First-principles data

Crystal & Space group & System & Functional & Total magnetic moment per atom [μ_B/atom] \\
\hline
strontium iron niobate & Fm-3m, no. 225 & - & LAK & 0.50 \\
MnSn3O8 & R-3m & on the lattice of MnPt3O8 & rev-vdW-DF2 & 0.25 \\
Mo5CrN6 & C2/m & - & DFT-HSE06 & 0.34 \\
FeGa2Al6 & P-62m, no. 189 & up-up-down spin configuration & LDA (VWN) & 0.01 \\
Fe2Co2Ni3 & Cmmm, no. 65 & - & DFT-r2SCAN & 1.62 \\
Mg2CrN3 & C2/c & - & PBEsol+SOC & 0.17 \\
Mn7Pb & Fm-3m, no. 225 & at the lattice parameters of Mn7Ge & DFT (LDA) & 2.06 \\
LaCrC2 & Amm2, no. 38 & at p = 4 GPa & DFT-PBEsol & 0.30 \\
BaAl2Fe2O7 & P6_3/m, no. 176 & at p = 4.5 GPa & r2SCAN+SOC & 0.83 \\
Co5Ag3 & Pmm2, no. 25 & - & DFT-PBEsol & 1.05 \\
MgMnCoPt & F-43m, no. 216 & - & rMS-RPBEl & 1.24 \\
Cr3AgS8 & C2/m, no. 12 & - & TASK & 0.27 \\